First-principles data

compound	symmetry	system	theory	remark	result
free-standing (110) slab of polar orthorhombic (Pca21) HfO₂ with 8 cation layers	-	polar axis along c, 1 HCl adsorbed on each surface per 36 Å² cell	r2SCAN on r2SCAN+rVV10 geometries	not checked against measurements	surface formation energy (mean of both faces, relative to the crystal and free HCl at 0 K) 0.6 J/m2; energy with respect to the bulk monoclinic (P21/c) phase and isolated HCl at 0 K 237.0 meV per cation; parent bulk phase energy with the monoclinic (P21/c) bulk set to zero 61.7 meV per cation; E_ads per HCl on the clean slab (negative if exothermic) -2.748 eV
surface reaction CHOH* → HCO* + H* on the Al-terminated γ-TiAl(110) surface	-	-	rev-vdW-DF2	-	O–H distance in the transition state, breaking bond 1.13 Å; ν‡ (magnitude of the imaginary frequency, fixed slab) 455 1/cm; net charge on the adsorbate at the saddle point (Bader partitioning) -1.75 e; ZPE correction to the forward barrier -0.13 eV
amorphous In-Ga-Zn oxide (In:Ga:Zn = 2:1:2)	-	O atom (bonded to 2 In, 1 Ga and 1 Zn; 3.00 Å from the defect) at interstitial H (charge -1; as a hydroxyl; nearest metals Ga at 2.3 Å, In at 2.4 Å, Zn at 2.7 Å, In at 2.7 Å and Zn at 2.8 Å)	LAK on r2SCAN geometries	such values missed their lab check; a learned potential made the glass; it may ionize in a larger cell; metals trap two of the electrons, and in HSE06 such forms are almost never as stable as charge +1	C_Q(¹⁷O) -1.86 MHz
amorphous SiO2 with 4.1 OH per nm²	-	reaction O-H* + O-SiPh(OMe)2* → (O)2SiPh(OMe)* + MeOH (later ligand exchange; following O-H* + SiPh(OMe)3 → O-SiPh(OMe)2* + MeOH; the grafted Si is bonded to one O of the surface), 1.45 nm² cell	HSE06-D3(BJ)//r2SCAN+rVV10	not checked against measurements; one patch of a glass that a learned potential made	E_rxn to the isolated products, best site sampled 0.88 eV
Hf₀.₅Zr₀.₅O₂:Er (6.25 cat%) in the monoclinic P21/c phase with compensating V_O on 1.56% of sites	-	+2% biaxial strain relative to the polar phase's (111) plane, lowest-energy orientation for this phase, one Hf₁₅Zr₁₅Er₂O₆₃ SQS cell	LDA	not checked against measurements	εr^S (static, mean) 19.1; strain-clamped static relative permittivity normal to the film, long axis at about 55° and twofold axis at about 55° to the normal, which lies in the obtuse angle 19.5; orientationally averaged ε∞ 5.21; lowest principal static dielectric constant at constant strain 16.4; second-largest principal static permittivity at constant strain 20.2; largest principal static dielectric constant at fixed strain 20.7
the gas-phase dissociative electron attachment e⁻ + Hf(NHMe)(OMe)3 → Hf(OMe)3⁻ + NHMe	-	-	r2SCAN-D4//ωB97X-D3(BJ)	not checked against measurements	0 K thermochemical threshold energy 3.69 eV
clean Si(001)-2×1	-	reaction PH3(g) → PH2* + H* (dissociative adsorption; PH2 goes to the Si atom and H to the Ge atom) at neighbouring atoms of two dimers in one row (bare Si and bare Ge), 2.36 nm² cell	HSE06-D3(BJ)//r2SCAN+rVV10	not checked against measurements; a state with two lone dangling bonds may have a lower, spin-polarized form	reaction energy with the separated reactants as the zero of energy, to the product -1.81 eV
elemental silicon	-	B-vacancy complex (B_Si–V_Si), charge 0, spin 1/2, about Cs symmetry, nucleus: Si with 3 Si at 2.37 to 2.47 Å, 3.7 Å from the atom with the most spin, mean of 2 alike	HSE06	the isotropic part lacks core polarization	²⁹Si principal hyperfine coupling constant (smallest in magnitude) -42.2 MHz; ²⁹Si A-tensor principal component of second-largest magnitude -44.1 MHz; ²⁹Si A-tensor eigenvalue of greatest magnitude -52.1 MHz
a free-standing (010) film of 6 cation layers cut from polar orthorhombic (Pca21) ZrO2	-	polar axis c, with 1 × (O replaced by 2 Cl) on each face per 27 Å² cell	one-shot HSE06 on r2SCAN+rVV10 orbitals and geometries	not checked against measurements	surface formation energy (mean of both faces, relative to the crystal and free HCl and H2O at 0 K) 0.9 J/m2; formation energy relative to bulk monoclinic P21/c and gas-phase HCl and H₂O at 0 K 320.7 meV per cation; parent bulk phase energy with the monoclinic (P21/c) bulk set to zero 62.4 meV per cation; surface reaction energy for HCl on the bare film, per O swapped for 2 Cl with H₂O eliminated (negative if downhill) -1.375 eV; shift in bulk-based ionization potential from the bare-slab value (averaged over both surfaces) 1.26 eV
single Zn-for-Al substitution 2.2 Å under the mixed Al–Ir termination of IrAl(110)	-	-	RPBE on rescaled rev-vdW-DF2 geometries	the same calculation in rev-vdW-DF2 missed its lab check on pure metals	energy to replace one aluminum atom with zinc using the elemental solids as reservoirs 1.56 eV; E_seg (vs. equivalent site 4.4 Å deep, negative when this site is preferred) 0.20 eV
a-Al₂O₃ with a surface OH coverage of 7.2 per nm²	-	reaction SiMe2(C2H4CF3)(NMe2) → SiMe2(C2H4CF3)* + NMe2* (SiMe2(C2H4CF3)(NMe2) = (dimethylamino)dimethyl(3,3,3-trifluoropropyl)silane), cell footprint 1.11 nm², gas pressure set to 10 Pa	transition-state theory on HSE06-D3(BJ)//r2SCAN+rVV10	r2SCAN+rVV10 missed its lab check on sticking probabilities; crowded by its periodic images; one patch of a glass that a learned potential made; other bonds change too; the product can fall back, so it assumes a further step that takes 1 s; the slab has a lower form; with estimated vibrations	log10 of the net rate per site in s⁻¹ at 150 °C, ignoring competing reactions -20.1; log10 of the net rate per site in s⁻¹ at 250 °C, ignoring competing reactions -19.8; log10 of the net rate per site in s⁻¹ at 350 °C, ignoring competing reactions -19.6; log10 of the net rate per site in s⁻¹ at 450 °C, ignoring competing reactions -19.5
interstitial H in a stack of amorphous SiO2 between Mo(110) electrodes with 1.8 more O per nm²	-	4.9 Å from the electrode's outer plane at interface 1, in the amorphous SiO2, 8.9×10¹³ per cm²	r²SCAN	one site in one model	defect-induced gain in Bader electrons of the electrode -0.26; atoms-in-molecules (AIM) net charge on the hydrogen atom 0.65 e; shortest bond length of the H atom, to O 0.970 Å
the reaction CHCHCHCCHC* → CCHCHCCHC* + H* on Rh(111)	-	-	harmonic transition-state theory on r2SCAN+rVV10//rev-vdW-DF2	the same calculation in rev-vdW-DF2 missed its lab check on barriers; the slab's lower magnetic state isn't used	log₁₀ of the forward rate constant kf (s⁻¹) at 200 °C 10.9; log₁₀ of the forward rate constant kf (s⁻¹) at 300 °C 11.4; log₁₀ of the forward rate constant kf (s⁻¹) at 400 °C 11.7; log10 of the reverse rate constant in s⁻¹ at 300 °C, per site at unit coverages 7.6
Fe_Mo in free-standing monolayer 2H-MoTe₂	-	-	rev-vdW-DF2	its spin or shape changed in this method; a lower bound, as the guest's own compounds aren't counted; not checked against measurements	energy of formation when neutral, molybdenum-rich, taking iron from its bcc crystal 1.52 eV; energy of formation when neutral, tellurium-rich, taking iron from its bcc crystal 0.99 eV
amorphous InGaZnO4	-	O atom (of a hydroxyl; neighbours Ga at 1.89 Å (which has 4 O), Zn at 2.14 Å (4 O), Zn at 2.43 Å (4 O); H at 0.980 Å; 0.98 Å from the defect) at interstitial H (charge -1; as a hydroxyl; nearest metals Ga at 2.3 Å, Ga at 2.4 Å, Ga at 2.7 Å, Zn at 2.7 Å and Zn at 2.7 Å)	r²SCAN	not checked against measurements; a learned potential made the glass; the structure isn't a minimum in HSE06; it may ionize in a larger cell; metals trap two of the electrons, and in HSE06 such forms are almost never as stable as charge +1; includes a lasting rearrangement of the glass; without the cell's charged background, about 0.2 eV higher per unit of positive charge; with the core hole its sign may differ	O 1s binding energy shift without final-state effects, relative to the O average in the defect-free film 0.96 eV; ΔEB(O 1s, initial state) with respect to the same site in the defect-free cell 1.02 eV
Si(nPr)Cl3 adsorbed on bare TiN(100)	-	coverage 0.86 per nm², reacted: split into SiC3H7Cl2 (on Ti) and Cl (on Ti), 1 Si-Cl bond opened	r2SCAN+rVV10	this method missed its lab check; other products may be lower	reaction energy for chemisorption from the gas, with reaction at the surface (negative = exothermic) -2.61 eV
copper	-	substitutional Ta dopant (Ta_Cu)	r²SCAN	the same calculation in PBEsol missed its lab check	principal value of the isotropic elastic dipole tensor, P (positive = expansive) 8.0 eV
Na single atom + V_Se(top) in free-standing GaSe monolayer	-	as-landed position, atom supplied from below	r2SCAN+rVV10	-	electrons lost by Na according to Bader charge analysis 0.89 e; Na magnetic moment (Hirshfeld) 0.00 Bohr magnetons; total magnetic moment 1 Bohr magnetons; shortest Na–Se distance d_min 2.87 Å
gas-phase reaction CH3CHCCCH2 → CH3CCCCH + H2	-	-	rev-vdW-DF2//PBE0-D3(BJ)	the same calculation in ωB97M-V missed its lab check on main-group barriers	ΔH‡(298 K), single step 306.3 kJ/mol
reaction Ta(N(CH3)2)3(NH)* → Ta(HN(CH3)2)(N(CH3)2)2N* on N-terminated ε-TaN(10-11)	-	-	optB88-vdW//rev-vdW-DF2	the same calculation in rev-vdW-DF2 missed its lab check	activation energy (Ea) relative to the adsorbed reactant state 1.37 eV
amorphous Si₃N₄, surface groups: 4.3 NH₂/nm² + 4.3 NH/nm²	-	reaction N-H* + HfCp2Me2 → N-Hf(C5H5)2Me* + CH4 (HfCp2Me2 = bis(cyclopentadienyl)dimethylhafnium) at a full inhibitor layer of acetylacetone (enol) (bound by Hacac + NH2* → C5H7O2* + NH3; 3.4 per nm²), less one molecule per cell,, cell footprint 1.16 nm², gas pressure set to 10 Pa	transition-state theory on r2SCAN+rVV10	not checked against measurements; its edge-sharing tetrahedra may be unusually reactive; one patch of a glass that a learned potential made; the slab has a lower form; with estimated vibrations	Arrhenius activation energy of the reaction from the adsorbed state at 250 °C 2.65 eV; log10(A / s⁻¹) for the reaction from the adsorbed state at 250 °C 10.9; log k (base 10, k in s⁻¹) for the surface reaction from the adsorbed state at 250 °C -14.7; log10 kr (reverse reaction, kr in s⁻¹) at 250 °C -3.2; log10 of the reaction probability at 250 °C -25.7
GaN in the sodium chloride structure with Zn occupying 8.33% of the cation positions and O occupying 8.33% of the anion positions	-	fully relaxed Ga₄₄Zn₄N₄₄O₄ supercell, one special quasi-random structure	PBEsol	the same calculation in r2SCAN+rVV10 missed its lab check	energy referenced to the wurtzite polymorph 781.2 meV per formula unit
gas-phase electron-impact dissociative ionization e + ScF₃ → ScF₂⁺ + F + 2e	-	-	PBE0-D3(BJ)//ωB97X-D3(BJ)	not checked against measurements	0 K thermochemical threshold energy 13.66 eV
wurtzite ZnO	P63mc	vacancy of O next to a vacancy of Zn, charge +1, spin 1/2, about C1 symmetry, nucleus: O with 4 Zn at 1.95 to 1.98 Å, 3.02 Å from the atom with the most spin	HSE06	-	isotropic part of the ¹⁷O hyperfine tensor -4.36 MHz; anisotropic ¹⁷O hyperfine coupling constant b (A∥ = a + 2b) -6.09 MHz; oxygen-17 quadrupole coupling constant (QCC) -0.63 MHz; electric field gradient asymmetry parameter 0.33; site spin magnetisation (Voronoi-cell integration) 0.033 electrons; local s-channel spin population (PAW-sphere projection) 0.001 electrons